{"formula": "manganese(II) iodide", "case": "sheet, uniaxial strain of +2% parallel to the shortest primitive vector, no Poisson relaxation", "xc": "DFT (PBEsol)", "remark": "doubtful", "m_e* [m0]": 1.00}
{"formula": "MgSiN2", "sg": "R3m", "case": "+3% biaxial strain in the (0001) plane", "xc": "DFT (PBE)", "m_e* [m0]": 0.23}